First-principles data

Calculations on the reaction C7H18NO2Si* + H* → C3H9N + C4H10O2Si* at a full inhibitor layer of (3-aminopropyl)triethoxysilane (bound by APTES + H* → SiC7H18NO2* + C2H6O; 1.4 per nm²) on a-SiO2 slab with 4.1 surface OH per nm² (1.45 nm² periodic slab model) with transition-state theory on ωB97M-V//r2SCAN+rVV10 (remark: r2SCAN+rVV10 missed its lab check on layers' densities and losses; one patch of a glass that a learned potential made; the slab has a lower form) yield a log10 of the desorption rate constant of the gaseous product in s⁻¹ at 250 °C of 12.2.